CrAl3 (I4/mmm, no. 139); r²SCAN+rVV10 (remark: not the ground state); net magnetic moment: 0.65 μB per atom
La4ZnCd2HgSi4 (C2), at 4.5 GPa; r2SCAN meta-GGA; longest distance from Si to its first shell of neighbours: 2.545 Å; change in volume: -5.148 %
Ca2CdAsBi (Cmc21, no. 36); MACE-MPA-0 (machine-learned potential) (remark: without LO-TO splitting); highest zone-center phonon frequency: 222 cm⁻¹
SrNi2Sn2 (I4/mmm, no. 139); HSE06 hybrid DFT; density of states within about 0.2 eV of the Fermi level: 0.465 states/eV per atom
ordered Ta3Ga0.5Al0.5 (P-6m2, no. 187), on the lattice of Zr6GaAl; v2-sregTM; density of states within about 0.2 eV of the Fermi level: 1.482 states/eV per atom
Au3Ag4In2 (C2/m, no. 12); HSE06 hybrid DFT; density of states within about 0.2 eV of the Fermi level: 0.264 states/eV per atom
CoPt2Pd (P4/mmm); WC; density of states within about 0.2 eV of the Fermi level: 1.079 states/eV per atom; mean Fermi velocity: 3.809 10⁵ m/s; spin polarisation near the Fermi level: -23.57 %; largest spin moment on one atom: 1.941 μB; orbital moment of the most magnetic element: 0.058 μB
PbSrAsSbO6 (F-43m); r2SCAN meta-GGA (remark: doubtful); hole mass (harmonic mean over directions): 0.601 m_e